Computed values

DFT-r2SCAN run on interstitial O near the interface of amorphous HfO2 on amorphous InGaZn4O7, 0.1 Å into the amorphous InGaZn4O7 from interface 2, bonded to 2 O at charge +2, bonded to 1 Ga + 1 Hf + 1 Zn at charge -2 (remark: one site in one model; a metastable level in HSE06; the glass itself may hold the carrier; not converged with the cell's size; the same calculation in HSE06 missed its lab check) finished: defect level (+1/-2) above E_V of a-InGaZn₄O₇ = 0.79 eV, defect level (-1/-2) above E_V of a-InGaZn₄O₇ = 0.37 eV